Calculated properties

At the DFT (r2SCAN) level, Ni2TiHfSi2 [Amm2, No. 38] (under biaxial strain of +3% in the (001) plane, other dimensions fixed) shows an energy relative to the unstrained structure of 25.27 meV/atom and a mean in-plane stress σ∥ (positive = tensile) of 8.995 GPa. According to HSE06+D3, carbon dioxide [P42/mnm, No. 136] (at a pressure of 2 GPa) (remark: doubtful: two programs disagree under rev-vdW-DF2) has a unit-cell parameter c of 4.613 angstrom. At the DFT-PBEsol level, SnZnAg2STe3 [Cm, No. 8] (under biaxial strain of +2% in the (001) plane, other dimensions fixed) shows an energy relative to the unstrained structure of 6.945 meV/atom and a mean in-plane stress σ∥ (positive = tensile) of 1.905 GPa. At the DD-PBE0 level, Ca3BaS4 [Cmmm, No. 65] (lattice parameters set to SrCa3S4 values) shows a computed lowest direct band-gap energy E_dir of 3.358 eV. According to hybrid DFT (HSE06), CsMgF3 [Pm-3m] (started as Pm-3m) has a cell parameter a of 4.210 angstrom, a density ρ of 4.766 g/cm³, a nearest-neighbor distance averaged over all atoms of 2.280 angstrom and a min. NN distance for Mg of 2.105 angstrom. According to DFT (r2SCAN), Au3Y2Si [Pmm2, No. 25] (under biaxial strain of +1.5% in the (100) plane, other dimensions fixed) has a density of electronic states g(E) within roughly 0.2 eV on either side of the Fermi level of 0.421 states/eV per atom and a mean in-plane stress σ∥ (positive = tensile) of 4.497 GPa. According to DFT (LDA), Pb2SrBaTe4 [P2/m, No. 10] has a formation energy of -1.0 eV atom⁻¹. At the DFT-PBEsol level, LuYN2 [P-3m1, No. 164] (at a pressure of 4 GPa) (remark: doubtful) shows an Im(ñ) at 589 nm of 1.101. At the DFT-PBEsol level, cubic Laves phase uranium dialuminide (uniaxial strain ε = +1% along [001]) shows a density of electronic states g(E) within roughly 0.2 eV on either side of the Fermi level of 1.790 states/eV per atom, a spin polarization P close to the Fermi level of 35.04 %, a maximum local spin moment of 1.946 μ_B, an energy relative to the unstrained structure of 1.159 meV/atom and a tension-positive uniaxial stress of 1.957 GPa. At the HISS level, KHI2 [R-3m] shows a CBM effective mass of 0.41 m_0. At the PET-OMat-S (machine-learned potential) level, Sn4CuAuNi2 [P-31m, No. 162] shows a volume of 19 Å³ per atom. At the PBEsol+DMFT level, CoYGe2 [Cmcm, No. 63] shows a largest long-lived d-shell local moment in the paramagnetic state of 0.095 μ_B, a largest unscreened (instantaneous) d-shell local moment of 1.343 μ_B and a quasiparticle mass enhancement 1/Z of 1.173.